Simulation summary

Within r2SCAN+U, Ba2FeO3F in P4/nmm is found to have a 2p-projected electron count per F site in the occupied bands of 5.8 and an occupied F 2p band center relative to the valence band maximum of -4.03 eV. Within r2SCAN shifted to the HSE06 gap, La₅Ta₂O₁₂ in No. 12 is found to have a computed absorption onset relative to the band gap of 0.02 eV, a direct absorption onset at α = 10 μm⁻¹ of 1.69 eV, a 589 nm absorption coefficient due to k-conserving transitions of 0.11 per μm and a theoretical maximum power conversion efficiency of a 0.5 μm thick solar cell from direct absorption of 14.4 %. La₂Pt₃AgGe₄ in No. 115 was studied in r2SCAN, where its electronic density of states N(E_F) with SO coupling equals 0.45 per eV per atom. Within r2SCAN+rVV10, AgMgBr₄ in No. 2 is found to have an effective electron mass at 21° to the [1−10] direction of 0.70 m_e, an effective electron mass at 15° to the c direction of 3.2 m_e and an effective electron mass at 28° to the [11−1] direction of 19 m_e. Within r2SCAN, SrYAgTeSe₂ in No. 63 is found to have an E_g (r2SCAN, no SOC) of 1.37 eV. SrCa2PbCl8 in P2/m was studied in r2SCAN + SOC, where its hole-band spin splitting equals 0.00 meV, its coefficient α of the SOC-induced valence-band spin splitting equals 0.00 eV Å, its conduction band spin-splitting energy equals 0.00 meV and its coefficient α of the linear-in-k spin splitting in the conduction band equals 0.00 eV Å. Ba₄BiAsCl₂ in No. 10 was studied in r2SCAN+rVV10, where its hole effective mass along b equals 0.38 m_e and its effective hole mass m_h parallel to [101] equals 2.7 m_e. Within r2SCAN+rVV10, Ba₂ZnInN in No. 11 is found to have a 5p-projected electron count per In site in the occupied bands of 2.8, an In 5p-band center vs. E_F (occupied states) of -1.09 eV, a 2p-projected electron count per N site in the occupied bands of 4.7 and a N 2p-band center vs. E_F (occupied states) of -1.99 eV. Within r2SCAN, CuMgF₄ in No. 140 is found to have a magnetization M of 0.00 μB per atom. Mg₅TiIr₆ in No. 71 was studied in r2SCAN, where its color coordinate L* equals 77, its CIELAB red-green coordinate a* equals -1, its yellowness (b*) equals 0.00 and its CIE 1976 a,b chroma equals 1. Within r2SCAN, CaMnPtGe₂ in No. 119 is found to have an avg. Bader charge (Ca) of 1.41 e, an avg. Bader charge (Mn) of 0.70 e, an avg. Bader charge (Pt) of -1.15 e and an avg. Bader charge (Ge) of -0.48 e. Y₃Ni₄Zn₂ in No. 12 was studied in r2SCAN, where its V_zz(Zn) equals 7.96 ×10²¹ V/m², its electric field gradient asymmetry η at the zinc nucleus equals 0.23, its magnitude of e²qQ/h at the Zn site equals 23.5 MHz and its highest NQR transition frequency for Zn equals 6.97 MHz.